DFT results

## orthorhombic NaSi3Ge3 in Cmc2_1
HSE03 results
average volume per atom: 20.4 A^3/atom

## tetragonal Sn3La6O2 in I4/mmm, (101)-oriented surface, 9.5 Å film
BEEF-vdW results
DOS near E_F (about ±0.2 eV): 0.956 states/eV per atom